We ran r2SCAN on Li3TlPa4S12 [Im-3] and found that its average volume of lithium atoms by Bader partitioning is 4.4 Å³, its average volume of thallium atoms by Bader partitioning is 28.7 Å³, its average volume of protactinium atoms by Bader partitioning is 18.8 Å³ and its average volume of sulfur atoms by Bader partitioning is 30.9 Å³.
We ran r²SCAN+U on MgNiF5 [P21/c] and found that its average volume of magnesium atoms by Bader partitioning is 4.7 Å³, its average volume of nickel atoms by Bader partitioning is 7.1 Å³ and its average volume of fluorine atoms by Bader partitioning is 13.4 Å³.
We ran r2SCAN on BaCu2GeS4 [I-42m] and found that its average volume of barium atoms by Bader partitioning is 25.1 Å³, its average volume of copper atoms by Bader partitioning is 15.9 Å³, its average volume of germanium atoms by Bader partitioning is 12.7 Å³ and its average volume of sulfur atoms by Bader partitioning is 25.5 Å³.
When Y3Pt4Ge13 [Cc] is calculated with r2SCAN, the average volume of yttrium atoms by Bader partitioning is 15.1 Å³, the average volume of platinum atoms by Bader partitioning is 22.1 Å³ and the average volume of germanium atoms by Bader partitioning is 18.2 Å³.